{"compound": "AgAuCd4Ga2O8", "space_group": "C2", "method": "PBEsol", "remark": "doubtful: the cell and its end members may not have kept one structure", "mixing enthalpy with respect to Aem2 AgCd2GaO4 and Aem2 AuCd2GaO4 [meV per atom]": -0.448}